phonons at Γ and the response to a field (r²SCAN) predicts that Pd3SnO8 [P21/c] (temperature: 900, bands: hse06, carriers: electrons, doping: 19) has a relative permittivity ε_r (static, AMSET input) of 18.4 and an effective polar-mode energy E_po of 47 meV.